{"formula": "α-CTa2", "case": "neutral Ta-site vacancy, 27-atom cell", "xc": "DFT-r2SCAN", "near-Fermi-level density of states (DOS, window half-width ≈ 0.4 eV) [states/eV per atom]": 0.381}
{"formula": "GeSi2C2Sn", "sg": "I-4m2", "case": "Sb substituting for Sn, 1 in 5", "xc": "DFT (LDA)", "near-Fermi-level density of states (DOS, window half-width ≈ 0.4 eV) [states/eV per atom]": 0.103}
{"formula": "Hf2V2GeSi", "sg": "P4mm, no. 99", "case": "neutral interstitial H atom, 24-atom cell", "xc": "DFT-r2SCAN", "near-Fermi-level density of states (DOS, window half-width ≈ 0.4 eV) [states/eV per atom]": 0.398}
{"formula": "Hf8N5", "sg": "P-4m2", "xc": "DFT-PBEsol", "near-Fermi-level density of states (DOS, window half-width ≈ 0.4 eV) [states/eV per atom]": 0.444}
{"formula": "HfNb2", "sg": "P-3m1, no. 164", "case": "Mn dopant on a Hf site, 25% Mn", "xc": "DFT-PBEsol", "near-Fermi-level density of states (DOS, window half-width ≈ 0.4 eV) [states/eV per atom]": 1.299}
{"formula": "titanium(II) oxide", "sg": "P-62m, no. 189", "case": "Pb dopant on a Ti site (6-fold site), 5.56% Pb", "xc": "GFN1-xTB (tight binding)", "near-Fermi-level density of states (DOS, window half-width ≈ 0.4 eV) [states/eV per atom]": 1.303}
{"formula": "orthorhombic platinum monosilicide", "xc": "r2SCAN+rVV10", "near-Fermi-level density of states (DOS, window half-width ≈ 0.4 eV) [states/eV per atom]": 0.236}
{"formula": "SrInAl2As", "sg": "P3m1, no. 156", "case": "P dopant on an As site, 1 in 6", "xc": "rev-vdW-DF2", "near-Fermi-level density of states (DOS, window half-width ≈ 0.4 eV) [states/eV per atom]": 0.386}
{"formula": "GaAlNAs", "sg": "P3m1", "xc": "PBEsol+D3", "near-Fermi-level density of states (DOS, window half-width ≈ 0.4 eV) [states/eV per atom]": 0.116}
{"formula": "ZnAl2", "sg": "P-3m1, no. 164", "case": "Ga dopant on a Zn site, under -3% of biaxial strain in the (0001) plane ({111} on the underlying cubic axes), 1 in 9", "xc": "LAK", "remark": "doubtful", "near-Fermi-level density of states (DOS, window half-width ≈ 0.4 eV) [states/eV per atom]": 0.309}
{"formula": "ZrNiAl", "sg": "P-62m, no. 189", "case": "Ga dopant on an Al site, 11.1% Ga", "xc": "DFT-PBE", "near-Fermi-level density of states (DOS, window half-width ≈ 0.4 eV) [states/eV per atom]": 0.583}
{"formula": "CuSe2", "sg": "Pnnm", "xc": "DFT-PBE", "near-Fermi-level density of states (DOS, window half-width ≈ 0.4 eV) [states/eV per atom]": 0.458}
{"formula": "TiNb3C4", "sg": "Pm-3m, no. 221", "xc": "DFT-PBE", "near-Fermi-level density of states (DOS, window half-width ≈ 0.4 eV) [states/eV per atom]": 0.342}
{"formula": "FePdSi4", "sg": "R-3m, no. 166", "xc": "DFT-PBEsol", "near-Fermi-level density of states (DOS, window half-width ≈ 0.4 eV) [states/eV per atom]": 0.404}
{"formula": "Fe2Ni2B3", "sg": "C2/c, no. 15", "xc": "DFT-PBEsol", "remark": "doubtful: the average over energy may be far from the value at the Fermi level itself, and can even change the other way", "near-Fermi-level density of states (DOS, window half-width ≈ 0.4 eV) [states/eV per atom]": 0.734}
{"formula": "Ca2CuAl7", "sg": "P4mm, no. 99", "case": "neutral Ca-site vacancy (next to 12 Al and 4 Cu), 40-atom cell", "xc": "DFT-PBEsol", "near-Fermi-level density of states (DOS, window half-width ≈ 0.4 eV) [states/eV per atom]": 0.305}